First-principles data

A (001) surface slab of CaGe (about 8 Å thick, with La for the outermost Ca) was studied in PBEsol+U, where its work function Φ equals 2.66 eV.
Within DFT-PBEsol, Al substituting for Hg in Mg2Hg in Pnma (1 in 8) is found to have an energy of substitution of 1.00 eV.
Within DFT (LDA), Ga2NP in R3m, rhombohedral is found to have a density of states N(E) averaged over approximately EF ± 0.4 eV of 0.079 states/eV per atom.
Co6MgSi6 in P6/mmm, hexagonal was studied in RPBE, where its theoretical band gap equals 0.00 eV.